First-principles data

## clean (10-10) surface of Al<sub>0.5</sub>Ga<sub>0.5</sub>N, reaction NH3(g) → NH2* + H* (dissociative adsorption; NH2 goes to the Ga atom and H to the N atom) at two bonded surface atoms (bare Ga and bare N), 1.27 nm² surface cell
HSE06-D3(BJ)//r2SCAN+rVV10 results
remark: not checked against measurements; one random arrangement of the alloy
reaction energy with the separated reactants as the zero of energy, to the product: -2.10 eV